Simulation summary

HfZr4NbN6 in P3m1, neutral Zr vacancy (site 2 of 4), 36-atom cell, from the pure elements; r2SCAN; formation energy: 2.5 eV
AgGa₂Al₅ in C2/m, neutral antisite Ag on the Al sublattice (site 4 of 4), 32-atom cell, μi = μi(pure element); HSE06 (remark: doubtful: it includes the strain energy of another functional's geometry); formation energy: -0.1 eV
TiWN₂ in P3m1, neutral N vacancy defect (next to 4 W), 32-atom cell, μi = μi(pure element); r2SCAN; formation energy: 1.3 eV
Hf₆CN₂ in P3̄1m, neutral interstitial C, 27-atom cell, μi = μi(pure element); PET-OMAD-S (machine-learned potential); formation energy: -1.5 eV
Na₂NiH₄ in I4/mmm, neutral Li interstitial defect, 35-atom cell, μi = μi(pure element); mBEEF (remark: doubtful: it includes the strain energy of another functional's geometry); formation energy: 1.4 eV
NiAgS₄ in P2/c, neutral antisite S on the Ni sublattice, 24-atom cell, μi = μi(pure element); BEEF-vdW (remark: doubtful: it includes the strain energy of another functional's geometry); formation energy: 1.8 eV
Ag₂HgSiSe₂Te₂ in C2, neutral antisite Se on the Si sublattice, 32-atom cell, μi = μi(pure element); vdW-DF2 (remark: doubtful: it includes the strain energy of another functional's geometry); formation energy: 2.0 eV
InGa₄Al₂N₇ in Cm, neutral antisite Ga on the Al sublattice (site 1 of 2), 42-atom cell, μi = μi(pure element); r2SCAN; formation energy: 1.9 eV
Ni2ZnAl2 in P-3m1, neutral Ni vacancy, 30-atom cell, from the pure elements; HSE06 (remark: doubtful: it includes the strain energy of another functional's geometry); formation energy: 1.5 eV
Rb₂Li₂ZrTe₄ in C2, neutral Te vacancy defect, 36-atom cell, μi = μi(pure element); HSE06; formation energy: 3.8 eV
Y₆GaSn₂ in P6̄2m, neutral antisite Ga on the Sn sublattice, 27-atom cell, μi = μi(pure element); PBEsol; formation energy: 0.8 eV
Ti2Pt2Pd in P4/mbm, neutral Ti vacancy, 30-atom cell, from the pure elements; rMS-RPBEl (remark: doubtful: it includes the strain energy of another functional's geometry); formation energy: 3.2 eV
RhPd₂In₄ in I4/mmm, neutral C interstitial defect, 28-atom cell, μi = μi(pure element); optB88-vdW (remark: doubtful: it includes the strain energy of another functional's geometry); formation energy: 3.7 eV
Be17Zr2 in R-3m, neutral Be vacancy (12-fold site), 38-atom cell, Be-rich; r2SCAN; formation energy: 2.1 eV
Y2CoNiB2N2 in P-4m2, neutral Y vacancy, 32-atom cell, from the pure elements; HSE06 (remark: doubtful: it includes the strain energy of another functional's geometry); formation energy: 4.5 eV
La₁₄YAl in P4/mmm, neutral La vacancy defect (site 1 of 5), 32-atom cell, μi = μi(pure element); PET-MAD-S 1.6 (machine-learned potential); formation energy: 1.0 eV